When a Zn atom (neighbours O at 1.96, 1.96, 2.08 and 2.20 Å; H at 1.75 Å; nearest metal Ga at 2.84 Å; 1.75 Å from the defect) at an O vacancy holding two H (charge +1; as two H on metals; the missing O was bonded to 1 Ga and 2 Zn; nearest metals Zn at 1.7 Å, Zn at 2.6 Å, Ga at 3.5 Å, Zn at 3.5 Å and Zn at 3.5 Å) in amorphous InGaZnO₄ is calculated with DFT (r2SCAN) (remark: a learned potential made the glass; this form is never the stable one in HSE06), the local s spin magnetization inside the PAW sphere is 0.008 electrons, the p contribution to the atom's net spin in its projector augmented-wave (PAW) sphere is 0.024 electrons and the on-site d spin population (PAW sphere) is 0.041 electrons.